We ran DFT (r2SCAN) on a-SiO2/a-HfO2 (oxide layer: 75% Ca + 25% La) (remark: a learned potential made the glass) and found that its Vth change is -0.811 V, its extra thickness is 2.26 angstrom and its energy relative to the crystalline oxide, normalised per cation is -0.595 eV.

We ran DFT (r2SCAN) on a-SiO2/a-HfO2 (oxide layer: 50% Dy + 50% Te) (remark: a learned potential made the glass) and found that its Vth change is -0.474 V, its extra thickness is 3.09 angstrom and its energy relative to the crystalline oxide, normalised per cation is -0.268 eV.

We ran DFT (r2SCAN) on a-SiO2/a-HfO2 (oxide layer: 75% Ag + 25% Li) (remark: a learned potential made the glass) and found that its Vth change is -1.07 V, its extra thickness is 1.72 angstrom and its energy relative to the crystalline oxide, normalised per cation is -0.175 eV.

When a-SiO2/a-HfO2 (oxide layer: 75% Gd + 25% Ta) is calculated with DFT (r2SCAN) (remark: a learned potential made the glass), the Vth change is -0.300 V, the extra thickness is 2.84 angstrom and the energy relative to the crystalline oxide, normalised per cation is -0.118 eV.

We ran DFT (r2SCAN) on amorphous SiO2/HfO2 with an oxide layer of 50% Nb and 50% Pa (remark: a learned potential made the glass) and found that its Vth change is -0.336 V, its extra thickness is 3.30 angstrom and its energy relative to the crystalline oxide, normalised per cation is 0.132 eV.

We ran DFT (r2SCAN) on a-SiO2/a-HfO2 (oxide layer: 75% Ga + 25% Dy) (remark: a learned potential made the glass) and found that its Vth change is -0.059 V, its extra thickness is 2.17 angstrom and its energy relative to the crystalline oxide, normalised per cation is 0.183 eV.

When a-SiO2/a-HfO2 (oxide layer: 75% Nb + 25% P) is calculated with DFT (r2SCAN) (remark: a learned potential made the glass), the Vth change is -0.385 V, the extra thickness is 3.52 angstrom and the energy relative to the crystalline oxide, normalised per cation is -0.258 eV.

When a-SiO2/a-HfO2 (oxide layer: 75% Lu + 25% Nd) is calculated with DFT (r2SCAN) (remark: a learned potential made the glass), the Vth change is -0.250 V, the extra thickness is 2.57 angstrom and the energy relative to the crystalline oxide, normalised per cation is 0.001 eV.

We ran DFT (r2SCAN) on a-SiO2/a-HfO2 (oxide layer: 75% Nd + 25% Ta) (remark: a learned potential made the glass) and found that its Vth change is -0.455 V, its extra thickness is 2.85 angstrom and its energy relative to the crystalline oxide, normalised per cation is -0.311 eV.

When amorphous SiO2/HfO2 with an oxide layer of 50% Pr and 50% Ta is calculated with DFT (r2SCAN) (remark: a learned potential made the glass), the Vth change is -0.329 V, the extra thickness is 3.02 angstrom and the energy relative to the crystalline oxide, normalised per cation is -0.255 eV.

We ran DFT (r2SCAN) on a-SiO2/a-HfO2 (oxide layer: 50% Ca + 50% Zr) (remark: a learned potential made the glass) and found that its Vth change is -0.482 V, its extra thickness is 2.33 angstrom and its energy relative to the crystalline oxide, normalised per cation is -0.205 eV.

When amorphous SiO2/HfO2 with an oxide layer of 50% Gd and 50% Sr is calculated with DFT (r2SCAN) (remark: a learned potential made the glass), the Vth change is -0.795 V, the extra thickness is 2.54 angstrom and the energy relative to the crystalline oxide, normalised per cation is -0.714 eV.

When a-SiO2/a-HfO2 (oxide layer: 75% Ba + 25% Gd) is calculated with DFT (r2SCAN) (remark: a learned potential made the glass), the Vth change is -1.00 V, the extra thickness is 3.06 angstrom and the energy relative to the crystalline oxide, normalised per cation is -1.15 eV.

We ran DFT (r2SCAN) on amorphous SiO2/HfO2 with an oxide layer of 50% Ba and 50% Te (remark: a learned potential made the glass) and found that its Vth change is -1.04 V, its extra thickness is 3.35 angstrom and its energy relative to the crystalline oxide, normalised per cation is -1.11 eV.

When a-SiO2/a-HfO2 (oxide layer: 75% Ag + 25% C) is calculated with DFT (r2SCAN) (remark: a learned potential made the glass), the Vth change is -0.906 V, the extra thickness is 2.37 angstrom and the energy relative to the crystalline oxide, normalised per cation is -0.076 eV.

When amorphous SiO2/HfO2 with an oxide layer of 75% Ra and 25% Sc is calculated with DFT (r2SCAN) (remark: a learned potential made the glass), the Vth change is -1.03 V, the extra thickness is 3.30 angstrom and the energy relative to the crystalline oxide, normalised per cation is -0.939 eV.

We ran DFT (r2SCAN) on a-SiO2/a-HfO2 (oxide layer: 75% La + 25% Sr) (remark: a learned potential made the glass) and found that its Vth change is -0.816 V, its extra thickness is 2.83 angstrom and its energy relative to the crystalline oxide, normalised per cation is -0.701 eV.

We ran DFT (r2SCAN) on a-SiO2/a-HfO2 (oxide layer: 50% Bi + 50% Ta) (remark: a learned potential made the glass) and found that its Vth change is -0.437 V, its extra thickness is 3.24 angstrom and its energy relative to the crystalline oxide, normalised per cation is -0.188 eV.

We ran DFT (r2SCAN) on a-SiO2/a-HfO2 (oxide layer: 50% Ce + 50% Zr) (remark: a learned potential made the glass) and found that its Vth change is -0.404 V, its extra thickness is 2.83 angstrom and its energy relative to the crystalline oxide, normalised per cation is 0.473 eV.

When a-SiO2/a-HfO2 (oxide layer: 75% W + 25% Mg) is calculated with DFT (r2SCAN) (remark: a learned potential made the glass), the Vth change is -0.289 V, the extra thickness is 3.64 angstrom and the energy relative to the crystalline oxide, normalised per cation is 0.095 eV.

We ran DFT (r2SCAN) on a-SiO2/a-HfO2 (oxide layer: 50% Gd + 50% Y) (remark: a learned potential made the glass) and found that its Vth change is -0.500 V, its extra thickness is 2.61 angstrom and its energy relative to the crystalline oxide, normalised per cation is -0.080 eV.

When a-SiO2/a-HfO2 (oxide layer: 50% Tc + 50% Y) is calculated with DFT (r2SCAN) (remark: a learned potential made the glass), the Vth change is -0.427 V, the extra thickness is 4.27 angstrom and the energy relative to the crystalline oxide, normalised per cation is -0.181 eV.

When a-SiO2/a-HfO2 (oxide layer: 75% Al + 25% Li) is calculated with DFT (r2SCAN) (remark: a learned potential made the glass), the Vth change is -0.305 V, the extra thickness is 1.71 angstrom and the energy relative to the crystalline oxide, normalised per cation is 0.086 eV.

We ran DFT (r2SCAN) on a-SiO2/a-HfO2 (oxide layer: 75% Ti + 25% Ce) (remark: a learned potential made the glass) and found that its Vth change is -0.278 V, its extra thickness is 2.57 angstrom and its energy relative to the crystalline oxide, normalised per cation is 0.247 eV.